| crystal | symmetry | theory | energy of mixing from BeZnTe2 and CdZnTe2 in the Cm structure [meV/atom] |
|---|---|---|---|
| BeCdZn₂Te₄ | Cm | HSE06 | 25.68 |